Computed values

Within r²SCAN, CsCl-type neptunium monotelluride(1 1 0) surface (thickness t = 7.8 Å) is found to have a work function of 2.8 eV.
rhombohedral Ti$_2$MgC(11$\bar{2}$0) surface (R3m) (thickness t = 7.7 Å) was studied in HSE06, where its work function equals 3.4 eV.
Within r²SCAN, hexagonal hafnium disilicide(0001) surface (P6$_2$22) (thickness t = 11.3 Å) is found to have a work function of 3.5 eV. When HfSi2 (Cmcm) is measured, the work function is 4.51 eV (298 K).
Within HSE06, monoclinic NiTa$_2$Ge(0 0 1) surface (P2$_1$/m) (thickness t = 13.1 Å) is found to have a work function of 3.9 eV.
Within LDA, orthorhombic Nb$_2$TaGe$_6$(0 0 1) surface (C222) (thickness t = 20.2 Å) is found to have a work function of 4.5 eV.
Within rSCAN, an atomically thin sheet of SnZrSe$_4$ is found to have a work function of 6.2 eV.
Within SG4, the (110) surface of InNiSb (F-43m) (6.6 Å film) is found to have a work function of 4.4 eV.
The (100) surface of Mn2Pt5Zn (Pbam) (10.9 Å film) was studied in HSE06, where its work function equals 4.5 eV.
Within r²SCAN, triclinic Cu$_2$NiLa(0 0 1) surface (P$\bar{1}$) (thickness t = 12.0 Å) is found to have a work function of 3.9 eV.
tetragonal Mn$_5$Nb$_4$Zr(1 1 0) surface (P4/mmm) (thickness t = 8.6 Å) was studied in r²SCAN (remark: doubtful), where its work function equals 4.4 eV.
Within PBEsol, a (110)-oriented film of AlCuNiIr (t ≈ 8 Å, outermost Al atoms replaced with Pt) is found to have a work function of 5.3 eV.
tetragonal Ru$_2$CaGeAs(1 0 0) surface (I4mm) (thickness t = 8.4 Å) was studied in LDA, where its work function equals 4.5 eV.
Within HISS, rhombohedral Mo$_4$Ta$_3$(10$\bar{1}$1) surface (R$\bar{3}$m) (thickness t = 11.4 Å) is found to have a work function of 3.8 eV.
tetragonal NiIrSr$_2$O$_6$(1 0 0) surface (I4/m) (thickness t = 5.5 Å) was studied in PBEsol, where its work function equals 4.7 eV.
Within r²SCAN, a (10$\bar{1}$0)-oriented film of AlYMg (t ≈ 9 Å, outermost Y atoms replaced with Lu) is found to have a work function of 3.8 eV.
The (100) surface of BaFeRhP2 (I-4m2) (3.8 Å film) was studied in PBEsol, where its work function equals 4.4 eV.
Nb substituting for V in a sheet of VSe5 (1 in 6) was studied in HISS (remark: doubtful: this k-mesh is coarse for a metal), where its work function equals 4.5 eV.
The (100) surface of Co2AgCu (I4/mmm) (8.9 Å film) was studied in vdW-DF, where its work function equals 4.2 eV.
tetragonal CuAu$_2$(0 0 1) surface (I4/mmm) (thickness t = 11.4 Å) was studied in LDA (remark: doubtful), where its work function equals 5.4 eV.
Within GAM, the (10-10) surface of Sr2Ni4GeSi (P-3m1) (3.5 Å film) is found to have a work function of 3.6 eV.
Within LDA, tetragonal PtMgBaGe$_2$(1 0 0) surface (I$\bar{4}$m2) (thickness t = 6.6 Å) is found to have a work function of 3.6 eV.
monoclinic Au$_3$InSbBi(0 1 0) surface (P2$_1$/m) (thickness t = 8.2 Å) was studied in PBEsol, where its work function equals 4.1 eV.
monoclinic Cu$_5$Mg(1 0 0) surface (C2/m) (thickness t = 11.6 Å) was studied in SG4, where its work function equals 4.2 eV.
trigonal PtCo$_2$Te$_6$(11$\bar{2}$0) surface (P$\bar{3}$1m) (thickness t = 6.7 Å) was studied in HSE03, where its work function equals 5.2 eV.
trigonal Zr$_3$Sc$_2$N$_4$(10$\bar{1}$0) surface (P$\bar{3}$m1) (thickness t = 11.1 Å) was studied in PBEsol, where its work function equals 3.5 eV.
tetragonal Co$_2$TbB$_2$(1 0 0) surface (I4/mmm) (thickness t = 3.5 Å) was studied in PBEsol (remark: not the ground state), where its work function equals 3.3 eV.
tetragonal Ga$_3$NiBa(1 0 0) surface (I4mm) (thickness t = 8.8 Å) was studied in PBEsol, where its work function equals 3.4 eV.
The (100) surface of Hf2Zn (I4/mmm) (6.4 Å film) was studied in HSE06, where its work function equals 4.0 eV.
trigonal NbZnF$_6$(11$\bar{2}$0) surface (P312) (thickness t = 7.5 Å) was studied in HSEsol, where its work function equals 5.3 eV.
tetragonal WTi$_2$B$_2$(1 0 0) surface (P4/mbm) (thickness t = 6.0 Å) was studied in TM, where its work function equals 4.0 eV.
Within PBEsol, a (10$\bar{1}$0)-oriented film of Nb$_3$Ti$_3$GeSi$_2$ (around 12 Å in thickness, indices relative to the ordered structure's axes, outermost Si exchanged for Pb) is found to have a work function of 4.3 eV.
Within r²SCAN, tetragonal InPd$_2$SrSi(1 0 0) surface (P4/nmm) (thickness t = 4.3 Å) (remark: doubtful) is found to have a work function of 3.3 eV.